Ba2 Cr1 Mn1 O6 (R-3m), transition: Curie by r²SCAN linear response → MFA Curie temperature from linear-response Jij 505 K, Curie-Weiss temperature from linear response -406 K, linear-response magnon bandwidth W 163 meV, Dsw (linear response) 1092 meV Å²
C1b MnPtSb, transition: Curie by r²SCAN linear response, mean field → MFA Curie temperature from linear-response Jij 867 K
Fe2 Ir1 Si1 (F-43m), transition: Curie by PBE linear response, mean field → MFA Curie temperature from linear-response Jij 1357 K
Co1 Mn1 Si1 (P-62m), transition: Curie by r²SCAN linear response, mean field → MFA Curie temperature from linear-response Jij 1523 K
As2 Ca1 Co2 (I4/mmm), transition: Curie by PBE linear response, mean field → MFA Curie temperature from linear-response Jij 275 K
Co1 Mn1 S2 (Pna2_1), transition: Curie by r²SCAN linear response, mean field → MFA Curie temperature from linear-response Jij 556 K
Co2H (Pnnm), transition: Curie by PBE linear response, mean field → MFA Curie temperature from linear-response Jij 1836 K